Computed values

We ran r2SCAN meta-GGA on SnSr6SiNF (space group #216) and found that its enthalpy of formation is -1.2 eV/atom.

When Zn5Sr (space group #216) is calculated with HSE06 hybrid DFT, the calculated band gap Eg is 0.0 eV.

When YSc2Ga2N5 (space group I4/mmm) is calculated with PET-OMat-S (machine-learned potential), the enthalpy of formation is -1.0 eV/atom.

When Hg4SSe3 (space group C2/m) (on the lattice of Pb4SSe3) is calculated with DFT (PBEsol), the average DOS within approximately ±0.2 eV of the Fermi level is 0.440 states/eV per atom.